DFT results

| Formula | Space group | System | Functional | Remark | Result |
|---|---|---|---|---|---|
| rutile GeO2 | P42/mnm | Au on Ge's site, net spin 0 μB at charge +1 and 1 μB at charge 0, in a metastable form at charge 0 | DD-r2SCAN | such values missed their lab check | relaxation energy (charge +1, from the geometry of charge 0) 1.19 eV; Huang Rhys factor (charge +1, from the geometry of charge 0) 17; effective phonon energy (charge +1, along the +1/0 configuration coordinate) 65 meV; relaxation energy (charge 0, from the geometry of charge +1) 1.18 eV; Huang Rhys factor (charge 0, from the geometry of charge +1) 18; effective phonon energy (charge 0, along the +1/0 configuration coordinate) 60 meV |
| monoclinic ZrO2 | P21/c | Fe on Zr's site, net spin 5 μB at charge +1 and 4 μB at charge 0 | r2SCAN meta-GGA | the spin is unsure; from an extrapolated curve; such values missed their lab check | relaxation energy (charge +1, from the geometry of charge 0) 0.83 eV; Huang Rhys factor (charge +1, from the geometry of charge 0) 24 |
| Al2SbAs | P-4m2, #115 | point defect Sr(Al), ordered phase of the alloy | HSE06 hybrid DFT | a charge may not be stable; unreliable, as a larger cell changes the relaxation energy greatly; not checked against measurements | relaxation energy (electron capture at charge 0) 0.25 eV; mean phonon energy (electron capture at charge 0) 30 meV |
| beta-Si3N4 | P6_3/m, #176 | Mg(Si)-H(i) associate, spin state with total moment 1 μB for defect charge -2 and 0 μB for defect charge -3 | HSE06 hybrid DFT | one charge is never the lowest (negative U); it has rearranged away from the named sites; the pair isn't bound at some charges; such values missed their lab check | relaxation energy (charge -2, from the geometry of charge -3) 1.96 eV; relaxation energy (charge -3, from the geometry of charge -2) 1.92 eV |